Computed values

With r²SCAN, we obtain for TaRh5 (No. 65) a Debye temperature derived from elastic moduli of 456.6 K.